| Formula | System | Theory | Remark | Result |
|---|---|---|---|---|
| fluorinated α-Al2O3(0001), with 15.3 F per nm² | reaction AlH* + F* + H2(g) → AlH2* + HF(g) at a top Al atom (originally bonded to 3 O and 3 F), 1.37 nm² cell | ωB97M-V//r2SCAN+rVV10 | not checked against measurements | ligand uptake energy (negative = exothermic) 2.12 eV |
| 4H-SiC | vanadium substituting for silicon, 4H structure, k site of the Si sublattice, defect charge -1, 2 unpaired spins | PBEsol | from a small supercell, whose images affect the defect strongly | V–C distance to the 3 nearest C neighbors 1.99 angstrom; interatomic distance r(V–C) to the 4th closest C atom 2.05 angstrom |